hafnium tin selenide (HfSnSe4), nanosheet by GGA-PBEsol => density of states N(E) averaged over approximately E_F ± 0.2 eV 0.194 states/eV per atom
magnesium cadmium zinc oxide (MgCdZn4O6) (space group P2/m), +0.8% (001) biaxial strain by r²SCAN (remark: doubtful) => hole effective mass m_h* harmonically averaged over directions 0.746 m_0